According to PBEsol (partly with r²SCAN force constants) + T-matrix and Boltzmann transport, Zn on C's site in 3C-SiC in F-43m (charge +1, 3 unpaired electrons, no free-carrier scattering, 1e20 defects/cm³, 300 K, relaxation-time approximation) (remark: the same calculation in r2SCAN missed its lab check on dopants that give free carriers; the defect's scattering is probably a little low; leaves out scattering by the defect's spin or reorientation; may not be converged in the phonon mesh; from a small supercell, whose images affect the defect strongly) has a phonon frequency f_50 at 50% of the accumulated κ$_{ph}$ of 2.3 THz and a phonon MFP Λ at κ$_{cum}$/κ$_L$ = 50% of 1100 nm.

At the PBEsol (partly with r²SCAN force constants) + T-matrix and Boltzmann transport level, substitutional Ru on the B site (RuB) in zinc blende BAs (charge +1, no free-carrier scattering, 1e20 defects/cm³, 300 K, relaxation-time approximation) (remark: the same calculation in r2SCAN missed its lab check on dopants that give free carriers; from a small supercell, whose images affect the defect strongly) shows a phonon frequency f_50 at 50% of the accumulated κ$_{ph}$ of 4.3 THz and a phonon MFP Λ at κ$_{cum}$/κ$_L$ = 50% of 210 nm.

At the HSE06 (partly with r²SCAN force constants) + T-matrix and Boltzmann transport level, an interstitial Al atom ($\mathrm{Al_{i}}$) in cubic diamond (C) (charge -1, no free-carrier scattering, 1e20 defects/cm³, 300 K, relaxation-time approximation) (remark: the same calculation in r2SCAN missed its lab check on dopants that give free carriers; from a small supercell, whose images affect the defect strongly) shows a phonon frequency f_50 at 50% of the accumulated κ$_{ph}$ of 3.8 THz and a phonon MFP Λ at κ$_{cum}$/κ$_L$ = 50% of 3100 nm.

At the PBEsol (partly with r²SCAN force constants) + T-matrix and Boltzmann transport level, substitutional Si on the Be site (SiBe) in wurtzite BeO (charge +2, no free-carrier scattering, 1e20 defects/cm³, 300 K, relaxation-time approximation) (remark: the same calculation in r2SCAN missed its lab check on dopants that give free carriers; the defect's scattering is probably a little low; the force constants are rough) shows a phonon frequency f_50 at 50% of the accumulated κ$_{ph}$ of 7.0 THz and a phonon MFP Λ at κ$_{cum}$/κ$_L$ = 50% of 73 nm.